Simulation summary

- free-standing (100)-cut slab of CaF₂-type CeO2 (Fm-3m) containing 6 cation planes, F substituted for O at 2 F per O, 1 O replaced per 29 Å² on each face: r²SCAN+rVV10 (remark: not checked against measurements) surface stress along the cell's 5.43 Å edge (positive if tensile) -0.05 N/m, surface stress perpendicular to the cell's 5.43 Å edge (positive if tensile) -0.05 N/m, magnitude of the shear surface stress along the cell's 5.43 Å edge 0.00 N/m